DFT results

Crystal  Space group  Functional  Relative total energy (P43212 phase taken as zero) [meV atom⁻¹]
diamond cubic Si  Fd-3m  RPA@r²SCAN  -176.1